PBE0-D3(BJ) gives the gas-phase reaction ZrF2(OH)2 → ZrF(OH)2 + F a d(Zr-F) to the leaving ligand in the reactant of 1.909 angstrom, a total Wiberg-Mayer bond order to the leaving ligand of 0.80, a relaxed force constant of the cleaved bond, before cleavage of 377 N/m, a Bader charge of the leaving ligand in the reactant of -0.72 e and an electronic dissociation energy to unrelaxed fragments of 662 kJ mol⁻¹.